Within r2SCAN+rVV10, Nb_6 on hydroxylated m-HfO2(-111) (2.3 terminal and 2.3 bridging OH groups per nm²) (remark: this method missed its lab check; reactions weren't searched for, so a lower one may exist) is found to have an energy of a form that breaks surface bonds, relative to the lowest intact form of -1.77 eV. Lanthanum-site zirconium in hexagonal lanthanum(III) oxide (#164) (charge 0, spin 1/2, about Cs symmetry, nucleus: O with 1 Zr at 2.15 Å and 3 La at 2.32 to 2.37 Å, 2.15 Å from the atom with the most spin) was studied in PBEsol on HSE06 geometries (remark: this charge is never the stable one; the sign means little, as η is near 1), where its quadrupole coupling eQVzz/h of ¹⁷O equals -1.18 MHz.